r2SCAN meta-GGA gives the (100) face of TaCuAg2S4 (P-42m, #111) a surface energy of 0.4 J/m².
r2SCAN meta-GGA predicts that the (0001) face of SiC (P63, #173) (remark: may be polar) has a surface energy of 2.1 J/m². In experiments on SiC (hexagonal, P63mc), the mean surface energy is 3 J/m².
r2SCAN+rVV10 predicts that the (0001) surface of InGeSe (R-3m) has a surface energy of 0.1 J/m².
r2SCAN meta-GGA predicts that the (21-34) face of ordered In1.5Al0.5O3 (R-3, #148) has a surface energy of 1.4 J/m².
r2SCAN+rVV10 predicts that the (100) face of Ta2MgO6 (P42/mnm, #136) has a surface energy of 1.5 J/m².
r2SCAN+rVV10 gives the (10-1) face of AlZnNOF6 (C2/m, #12) a surface energy of 0.6 J/m².
r2SCAN meta-GGA gives the (110) face of GaLiRb2F6 (Fm-3m, #225) a surface energy of 0.5 J/m².
r2SCAN+rVV10 predicts that the (102) face of BeCdS2 (I-42d, #122) has a surface energy of 0.7 J/m².
r2SCAN meta-GGA predicts that the (210) surface of LiBiSe2 (Fd-3m) has a surface energy of 0.4 J/m².
r2SCAN meta-GGA predicts that the (111) face of Hf3YC4 (Pm-3m, #221) has a surface energy of 2.0 J/m².
r2SCAN+rVV10 gives the (011) surface of Sr14Ge11N6 (Pmmn) a surface energy of 0.9 J/m².
r2SCAN meta-GGA predicts that the (110) surface of HfNi3 (Pm-3m) (no spin) has a surface energy of 2.5 J/m².
r2SCAN+rVV10 predicts that the (01-12) face of BeGe4Te5 (P3m1, #156) has a surface energy of 0.5 J/m².
r2SCAN meta-GGA gives the (130) face of LaSiAsP2 (Pna21, #33) a surface energy of 0.8 J/m².
r2SCAN meta-GGA gives the (111) face of TiGaBiSrO6 (Pm, #6) a surface energy of 1.0 J/m².
r2SCAN meta-GGA gives the (211) face of Ni4FeGd (Pmma, #51) a surface energy of 2.1 J/m².
r2SCAN meta-GGA gives the (010) surface of LiTi2N3 (Immm) a surface energy of 1.1 J/m².
r2SCAN meta-GGA gives the (001) face of MgDyB4 (Cmmm, #65) a surface energy of 2.5 J/m².
r2SCAN meta-GGA predicts that the (10-14) face of Hf2B2C (P63/mmc, #194) has a surface energy of 3.0 J/m².
r2SCAN meta-GGA predicts that the (112) face of CrAl2MnN4 (I-4, #82) (remark: may be polar) has a surface energy of 1.8 J/m².
r2SCAN meta-GGA predicts that the (110) face of RuNiTaB2 (Imm2, #44) (no spin) has a surface energy of 3.0 J/m².
r2SCAN+rVV10 gives the (101) face of WTa4As5 (I41, #80) a surface energy of 2.2 J/m².
r2SCAN meta-GGA predicts that the (001) face of Cu2NaSiS2F3 (P-4, #81) has a surface energy of 0.0 J/m².
r2SCAN meta-GGA predicts that the (100) face of ordered Hg0.5Cd0.5AsP (P41, #76) has a surface energy of 0.6 J/m².